{"formula": "zinc telluride (ZnTe)", "case": "interstitial O diffusion, neutral", "xc": "CCSD(T) embedded in RPA+", "remark": "this method missed its lab check", "migration barrier (in all three dimensions) [eV]": 1.00}
{"formula": "monoclinic AlWO4", "sg": "#12", "case": "migration of the O vacancy, ion charge: -2, path: the easiest", "xc": "r2SCAN+U on a learned potential's paths", "migration barrier [eV]": 1.26}